Formula	System	Functional	Remark	Result
rutile TiO2	Tc on the Ti site, charge 0, spin 3/2, about D2h symmetry, nucleus: Ti with 6 O at 1.93 to 2.00 Å, 3.57 Å from the atom with the most spin, mean of 4 alike	DFT-HSE06	not checked against measurements	CQ(⁴⁷Ti) -19.3 MHz; electric field gradient asymmetry parameter 0.43
4H-SiC	Ti–N defect pair (Ti(Si)–N(C)), 4H polytype, charge 0, spin 1/2, on the hexagonal site of C and the quasi-cubic site of Si, about Cs symmetry, nucleus: Ti with 3 C at 2.01 to 2.13 Å and 1 N at 2.11 Å, part of the defect and with the most spin	r2SCAN on HSE06 geometries	not checked against measurements	CQ(⁴⁷Ti) -25.7 MHz